## (101)-oriented alpha-cristobalite SiO2 with 4.9 Q3 Si-OH surface sites per nm², band of the bend of OH bonded to Si (one mode per cell) at the reacting site before the step Hf-O-H* + SiH(NMe2)3 → Hf-O-SiH(NMe2)2* + HNMe2 (earlier: HfCl4 binds at O-H and loses Cl as HCl, then H2O replaces the grafted group's Cl with OH, releasing HCl (three times)), 1.6 nm² surface cell
rev-vdW-DF2 results
remark: not checked against measurements
infrared intensity (per cell, field normal to the surface): 25 km/mol